Compound & Case & Theory & Remark & Result \\
\hline
elementary step AlH(CH$_{3}$)$_{2}$* → AlH(CH$_{3}$)* + CH$_{3}$* on RhAl(110) (Al/Rh termination) precovered with 5.9 Cl per nm² & 1.01 nm² cell & optB88-vdW//rev-vdW-DF2 & the same calculation in rev-vdW-DF2 missed its lab check on clean surfaces' barriers; the layer rearranges into a higher form than its reference, and a lower one may exist; no saddle, and the path may rise further & energy of the highest point on the proposed reaction path with respect to the isolated adsorbed products 0.44 eV; energy of the highest point on the proposed path relative to the gas-phase reactant -1.75 eV \\
SiH$_{2}$I$_{2}$* → SiH$_{2}$I* + I* step on Ni/Si-terminated NiSi(111) carrying 1.9 preadsorbed acetylacetonate (acac) ligands per nm² & 1.54 nm² cell, acac: acetylacetonate & RPBE//rev-vdW-DF2 & no saddle was found on the path & energy of the highest point on the proposed reaction path with respect to the isolated adsorbed products 1.34 eV \\
conversion of adsorbed BH$_{3}$ to adsorbed BH$_{2}$ plus adsorbed hydrogen on Ir(211) covered beforehand by 1.6 hfac per nm² & 1.82 nm² cell, hfac: hexafluoroacetylacetonate & rev-vdW-DF2 & this method missed its lab check on clean surfaces' barriers; an adsorbed state may be short-lived; no saddle, as the path falls straight to the products; a reactant or product has no intact minimum; further bonds break past the saddle & energy of the highest point on the proposed reaction path with respect to the isolated adsorbed products 0.13 eV \\